Calculated properties

| crystal | space group | case | theory | remark | result |
|---|---|---|---|---|---|
| Al$_{3}$AsB$_{4}$N$_{6}$ | R3m | P-on-N substitution (PN) (site 1 of 6), 16.7% P substitution | DFT (r2SCAN) | - | near-Fermi-level density of states (DOS, window half-width ≈ 0.4 eV) 0.037 states/eV per atom |
| (110) Ag$_{2}$InZr surface | Fm$\bar{3}$m | 9.5-Å-thick slab | BEEF-vdW | doubtful: it includes the strain energy of another functional's geometry | γ$_{surf}$ 1.1 J/m2 |
| CrRh2 | I4/mmm | (101) surface, 12.9 Å film | PET-OMat-S (machine-learned potential) | - | γ$_{surf}$ 2.5 J/m2 |
| (010) Al$_{2}$In$_{2}$PSb$_{3}$ surface | Cm | 6.6-Å-thick slab | BEEF-vdW | - | calculated minimum vertical band gap 0.496 eV |
| cotunnite HfO$_{2}$ | Pnma | Sn-on-Hf substitution (SnHf), sublattice concentration 1/8 | PET-OMat-S (machine-learned potential) | - | substitutional energy 6.5 eV |
| SSbScSe$_{2}$ | Pm | - | PET-OMat-S+D3(BJ) (machine-learned potential) | - | enthalpy of formation -1.0 eV atom⁻¹ |
| Al$_{3}$As$_{2}$BP$_{2}$ | Cm | - | DFT (r2SCAN) | - | ρ$_{calc}$ 3.263 g/cm³; mean nearest-neighbor separation 2.209 Å; unit-cell parameter a 12.60 Å; b-axis lattice constant 3.772 Å; unit-cell edge length c 6.591 Å; conventional-cell β 99.42 degrees |
| (010) InLiMgO$_{3}$ surface | Imm2 | 10.7-Å-thick slab | SCAN | - | IP 5.7 eV |
| AgBaInMg$_{2}$ | I4mm | neutral missing Mg atom (VMg), 45 atoms per supercell, pure elements as reference | DFT (LDA) | doubtful: it includes the strain energy of another functional's geometry | formation enthalpy 1.5 eV |
| PPdSr | P$\bar{6}$m2 | neutral missing Sr atom (VSr), 24 atoms per supercell, pure elements as reference | DFT (r2SCAN) | doubtful | formation enthalpy 4.3 eV |
| HfSe$_{3}$TeTi | P2$_{1}$/m | Ta-on-Ti substitution (TaTi), sublattice concentration 1/4 | HSE06+D3(BJ) | - | near-Fermi-level density of states (DOS, window half-width ≈ 0.4 eV) 0.285 states/eV per atom |
| InNb$_{2}$ | I4/mmm | neutral In antisite on the Nb site (InNb), periodic cell with 27 atoms | DFT (r2SCAN) | doubtful: the result may have an error that comes from the set-up or the analysis | mean outward displacement of first-shell atoms from the defect site 0.018 Å |
| O$_{8}$W$_{3}$ | P2/c | - | hybrid DFT (HSE06) | - | near-Fermi-level density of states (DOS, window half-width ≈ 0.4 eV) 0.231 states/eV per atom |
| HfPdIn2 | P4/mmm | neutral In-on-Pd antisite, 32-atom cell | DFT-PBEsol | - | near-Fermi-level density of states (DOS, window half-width ≈ 0.4 eV) 0.392 states/eV per atom |
| (10$\bar{1}$0) rhombohedral BaBiO$_{3}$ surface | R$\bar{3}$ | 3.6-Å-thick slab | hybrid DFT (HSE06) | - | calculated E$_{gap}$ 2.4 eV |
| Br$_{4}$Mo | C2/m | neutral missing Mo atom (VMo), periodic cell with 30 atoms | r²SCAN+rVV10 | doubtful: the cell, or its vacuum, may be too small for this result | total spin magnetic moment of the cell 4 μB; highest spin magnetic moment among all atomic sites 0.915 μB |